Interstitial Pt in 4H-SiC (P63mc) (4H polytype, charge +1, spin 1/2, about C1 symmetry, nucleus: C with 4 Si at 1.88 to 1.90 Å, 2.99 Å from the atom with the most spin) was studied in hybrid DFT (HSE06), where its smallest-magnitude principal component of the carbon-13 HFC tensor equals 18.2 MHz, its principal ¹³C hyperfine coupling constant of intermediate magnitude equals 18.2 MHz, its A(¹³C) principal value (largest in magnitude) equals 28.8 MHz and its part of the ¹³C hyperfine constant a_iso due to core-electron spin polarization equals -3.30 MHz.